First-principles data

* Fe4Ni7Pd (Cmmm): r2SCAN meta-GGA volume per atom 11 Å3/atom
* K2Mg2O7Si2(10-10) surface (P-31m), 8.8 Å thin film: r2SCAN meta-GGA calculated minimum direct band gap 4.077 eV
* AuCuPt2 (P63/mmc): HSE06 hybrid DFT (remark: doubtful: it includes the strain energy of another functional's geometry) enthalpy of formation -0.1 eV per atom
* Sb2SnTi6, slab model of the (10-10) surface, roughly 12 angstroms thick, using the ordered phase's crystallographic axes: DFT (PBEsol) D(E) averaged from about 0.2 eV below to about 0.2 eV above EF 1.254 states/eV per atom
* ordered V3W0.5Mo0.5 (Amm2), Fe atom occupying a Mo lattice site (Fe_Mo), sublattice concentration 1/4: r2SCAN meta-GGA D(E) averaged from about 0.4 eV below to about 0.4 eV above EF 1.168 states/eV per atom
* Fe2Pt (Fd-3m): r2SCAN meta-GGA D(E) averaged from about 0.4 eV below to about 0.4 eV above EF 0.474 states/eV per atom, spin polarization P close to the Fermi level -48.06 %, maximum local spin moment 2.847 μB
* Ag2CoCu3Ni6Sn4 (Cm): r2SCAN meta-GGA (remark: doubtful) enthalpy of formation 0.1 eV per atom
* Ti3Ag3S8 (R-3m): DFT (PBEsol) elastic stiffness constant C33 133.2 GPa, elastic stiffness constant C44 4.27 GPa, maximum zone-centre vibrational frequency of the computational cell 374.3 cm-1, ν_VRH 0.426
* Fe3Mn2Ni2(100) surface (C2/m), 4.9 Å thin film: SCAN+rVV10 (remark: not the ground state) D(E) averaged from about 0.2 eV below to about 0.2 eV above EF 1.148 states/eV per atom, spin polarization P close to the Fermi level -43.12 %, maximum local spin moment 3.052 μB
* CaHfMg14 (P-6m2), Sn atom occupying a Mg lattice site (Sn_Mg) (next to 2 Ca and 10 Mg), sublattice concentration 1/28: r2SCAN meta-GGA substitution energy E_sub -0.9 eV
* AlAu2Ti2Tl (P-4m2): MS0 volume per atom 20 Å3/atom
* Ge9Si5 (Cm), neutral Ge-site vacancy (V_Ge) (site 3 of 9), in the silicon-rich limit, using a cell of 42 atoms: MACE-MPA-0 (machine-learned potential) defect formation energy 2.2 eV